Calculated properties

Within r²SCAN, the γ-line for a rigid shift of 1/6[11-2] on the (111) plane of SiC (F-43m, #216) (glide set, εzz = +3% with z normal to the slip plane, energies as enthalpies at the resulting constant σzz) (remark: not checked against measurements) is found to have an unstable stacking energy, atoms relaxed only perpendicular to the fault plane of 2868 mJ/m², a normalized displacement at the GSFE curve maximum, with atoms relaxed only normal to the fault plane of 0.5, an ideal shear strength (atoms relaxed only normal to the slip plane) of 51.78 GPa and a γ-surface energy at the full slip vector, atoms relaxed only perpendicular to the slip plane of -10.0 mJ/m².